Computed values

At the PBEsol level, RuSb (Pnma, #62) (r²SCAN geometry, b < a < c setting) shows a ρ₀λ product along a (constant mean free path approximation) of 16.3 ×10⁻¹⁶ Ω m², a (ρ₀λ)_b, constant mean free path of 8.94 ×10⁻¹⁶ Ω m², a product of bulk resistivity and electron mean free path for current along c, with constant mean free path of 13.9 ×10⁻¹⁶ Ω m² and a ρ×λ figure of merit (constant mean free path, from the isotropic average of the conductivity tensor) of 12.2 ×10⁻¹⁶ Ω m². According to r²SCAN with semicore states, an O atom (bonded to 2 In, 1 Ga and 1 Zn at 1.88 to 2.22 Å) in a-InGaZnO$_{4}$ obtained at a quenching rate of 3 K ps⁻¹ (sample 2, generated by quenching, no defect introduced) (remark: such values missed their lab check; a learned potential made the glass) has an electric quadrupole coupling constant C_Q of the O-17 nucleus of 2.80 MHz. According to HSE06, the As$_\text{Si}$–Zn$_\text{Si}$ complex in Si (charge +1, spin 1, about C3v symmetry, nucleus: Zn with 3 Si at 2.43 to 2.44 Å and 1 As at 2.44 Å, part of the defect and with the most spin) (remark: the ground state is unsure; probably depends on the cell's size; the isotropic part lacks core polarization) has an isotropic part of the zinc-67 hyperfine coupling of -22.0 MHz and a Zn-67 anisotropic HFCC A$_{dip}$ (A∥ = A$_{iso}$ + 2A_dip) of -5.17 MHz. At the transition-state theory on r²SCAN+rVV10 level, the reaction O-H* + Hf(OtBu)4 → O-Hf(OtBu)3* + tBuOH (Hf(OtBu)4 = tetrakis(tert-butoxo)hafnium) on amorphous HfO$_{2}$ with 6.7 OH per 100 Å² of surface (in-plane cell area 2.39 nm², pressure of the gas 10 Pa) (remark: this method missed its lab check on sticking probabilities; includes a surface proton's move; one patch of a glass that a learned potential made) shows a log10 of the net rate per site in s⁻¹ at 150 °C, for this reaction in the absence of competing ones of 4.1, a log10 of the net rate per site in s⁻¹ at 250 °C, for this reaction in the absence of competing ones of 4.0, a log10 of the net rate per site in s⁻¹ at 350 °C, for this reaction in the absence of competing ones of 4.0 and a log10 of the net rate per site in s⁻¹ at 450 °C, for this reaction in the absence of competing ones of 4.0. According to r2SCAN, the point defect N$_\text{i}$ in cubic In$_{2}$O$_{3}$ (charge +2, C1 symmetry, atom: the defect's N, with 2 O and 1 In as neighbours) has a largest principal self-force constant with all other atoms frozen of 46.2 eV/Å², an on-site IFC (intermediate axis, other atoms fixed) of 31.1 eV/Å² and an on-site IFC (softest axis, other atoms fixed) of 2.74 eV/Å². At the harmonic transition-state theory on rev-vdW-DF2 level, Rh(CH$_{2}$CHCH$_{2}$)(CH$_{2}$CCH$_{2}$)* decomposition to Rh(CH$_{2}$CHCH$_{2}$)* + CH$_{2}$CCH$_{2}$* on an Si-terminated MnP-type RhSi(011) slab with axes labelled so that b < a < c (remark: this method missed its lab check on barriers) shows a log10(k$_{f}$/s⁻¹) at 200 °C of 3.4, a log10(k$_{f}$/s⁻¹) at 300 °C of 5.1, a log10(k$_{f}$/s⁻¹) at 400 °C of 6.3 and a base-10 logarithm of the per-site reverse rate constant in s⁻¹ at 300 °C and unit coverages of 5.0. At the LAK level, Hf$_{2}$Ga$_{3}$ (Fdd2, #43) (r²SCAN geometry, c < a < b setting) shows a mean Fermi velocity v$_{F}$ of 4.98 ×10⁵ m/s. According to ωB97M-V/SMD//B3LYP-D4, TS2 for cleavage of the Si–N bond of Si(NHSiH$_{3}$)$_{3}$–NH$_{2}$ (silicon nitride cluster model) by aqueous H$_{2}$SO$_{4}$ (3 further explicit waters, etchant at 1 mol/L, its parts already together, associative path; at this point: 2 H transfers) has a Wiberg bond order between the central Si and the leaving N of 0.42, a net atomic charge of the silicon centre from intrinsic atomic orbitals of 1.70 e and a charge of the departing N atom in the intrinsic atomic orbital basis of -0.76 e. At the B3LYP-D4/C-PCM with 12 explicit outer waters level, C$_{3}$H$_{6}$NO$_{2}$⁻ in aqueous solution (singlet; ligand, in any protonation state: β-alaninate) shows a mean number of hydrogen bonds accepted from the solute by outer-shell water molecules of 0.0 and a mean number of hydrogen bonds donated to the solute by outer-shell water molecules of 6. According to PBEsol ΔSCF on r²SCAN+rVV10 geometries, a C atom (in C3H9Si; bonded to 3 H and Si; one of 3 alike) of the adsorbed product of the step O-H* + SiMe3(NMe2) → O-SiMe3* + HNMe2 on hydroxylated β-Ga2O3(010), with 5.8 terminal OH and 5.8 bridging OH per nm² (coverage 0.73 per nm²) (remark: not checked against measurements; the product may have lower forms) has a C 1s core-level shift (CLS) from the C site with 3 H and one Si as nearest neighbors in an isolated DMATMS molecule of -0.91 eV. According to r²SCAN+rVV10//rev-vdW-DF2, the reaction SiH3I* → SiH3* + I* on Si-terminated C54-TiSi2(111) (remark: the same calculation in rev-vdW-DF2 missed its lab check; a pose with a barely broken bond is lower; it probably has a faster way to split) has an activation barrier relative to the adsorbed reactant of 0.32 eV. According to transition-state theory on r²SCAN+rVV10, the reaction MoCl5 → MoCl4* + Cl* at a full inhibitor layer of 1-octanethiol (bound by OctSH + OH* → C8H17S* + H2O; 4.5 per nm²), less one molecule per cell, on amorphous Al$_{2}$O$_{3}$ with 7.2 OH per 100 Å² of surface (in-plane cell area 1.11 nm², pressure of the gas 10 Pa) (remark: not checked against measurements; from a constrained structure, not a true saddle; one patch of a glass that a learned potential made; the slab has a lower form; with estimated vibrations) has a log10 of the forward prefactor in s⁻¹ at 400 °C, with the adsorbed state as the initial state of 13.2 and a base-10 logarithm of the unimolecular rate constant from the adsorbed state in s⁻¹ at 400 °C of 2.8.